{"compound": "monoclinic HfO2", "system": "Ti-Zr pair (Ti_Hf–Zr_Hf), charge -2, spin 1, about C1 symmetry, nucleus: O with 3 Hf at 2.09 to 2.18 Å and 1 Ti at 2.29 Å, 2.29 Å from the atom with the most spin", "method": "DD-PBE0 on HSE06 geometries", "a_iso(¹⁷O) [MHz]": 1.66, "A_dip(¹⁷O) (A∥ = A_iso + 2A_dip) [MHz]": 0.48, "¹⁷O quadrupole coupling constant [MHz]": -0.59, "∫(ρ↑ − ρ↓) dV over the atom's Voronoi cell [electrons]": 0.029}